DFT results

At the rev-vdW-DF2 level, adsorbed CH3OH on Ru(10-15) bearing 1.2 preadsorbed 2,3-dimethylbutadiene (dmbd) molecules per nm² (1.69 nm² cell, dmbd: 2,3-dimethylbutadiene) shows a d(O_ads–Ru_surf), shortest of 2.23 angstrom, a C–H bond length in the adsorbate of 1.10 angstrom, a C–O bond length in the adsorbate of 1.45 angstrom and an O–H bond length in the adsorbate of 1.00 angstrom.